clean GaN(10-10), etch step *GaCl + Cl2(g) → *GaCl-Cl + Cl (on 1 N), where Cl is shared with Ga (Cl2 splitting its Cl-Cl bond; once the site has reacted with 1 Cl2), 0.99 nm² slab cell | r2SCAN+rVV10 (remark: other bonds change too; the product is barely a minimum; the product isn't quite the equation's) | ΔZPE of reaction (separated reactants → product) 0.03 eV
clean AlN(11-20) slab, reaction Zn(C2H5)2(g) → ZnC2H5* + C2H5* (dissociative adsorption; ZnC2H5 goes to the N atom and C2H5 to the Al atom) at two bonded surface atoms (bare Al and bare N), A_cell = 1.07 nm² | r2SCAN+rVV10 (remark: the path is probably at a poor site) | ΔZPE of reaction from the separated reactants to the product -0.01 eV
Si3N4 (amorphous, surface NH2: 4.3 nm⁻², surface NH: 4.3 nm⁻²), etch step (*N)Si(OH)3 + H2O(g) → *NH + Si(OH)4(g) (H2O breaking the last Si-N back bond; once the site has reacted with 2 H2O), initial d(Si-O) = 1.63, 1.64, 1.64 Å and d(Si-N) = 1.71 Å at the reacting Si, 1.71 Å bond broken, cell area 1.16 nm² | r2SCAN+rVV10 (remark: its edge-sharing tetrahedra may be unusually reactive; one patch of a glass that a learned potential made; one site of one small amorphous model; the surface is metastable, as it has a lower form) | ZPE contribution to the overall reaction energy (reactants and products both separated) 0.01 eV
Si(100)-2×1 with the dangling bond of every dimer atom saturated by one F, etch step (*Ge)(*Si)(*SiF)SiF + F2(g) → (*Si)(*SiF)SiF2 + *GeF (F2 breaking the Si-Ge back bond; Ge in place of one of the site's Si neighbours), A_cell = 1.18 nm² | r2SCAN+rVV10 | ΔZPE of reaction, from isolated reactants to product 0.06 eV
amorphous SiO2 surface with 4.1 OH groups per square nanometer, reaction O-H* + O-Nb(NtBu)(NEt2)2* → (O)2Nb(NtBu)(NEt2)* + HNEt2 (later ligand exchange; following O-H* + Nb(NtBu)(NEt2)3 → O-Nb(NtBu)(NEt2)2* + HNEt2; the grafted Nb is bonded to one O of the surface), A_cell = 1.45 nm² | r2SCAN+rVV10 (remark: may be largely strain; one patch of a glass that a learned potential made) | zero-point vibrational energy correction to the reaction energy with the products separated 0.02 eV
bare Ge(001)-2×1 surface, reaction Al(CH3)3(g) → Al(CH3)2* + CH3* (dissociative adsorption; the two halves go to the two atoms of one dimer) at whichever two nearby dimer atoms give the lowest path (bare Ge and bare Ge), in-plane supercell area 2.56 nm² | r2SCAN+rVV10 | ΔZPE of reaction (separated reactants → product) 0.08 eV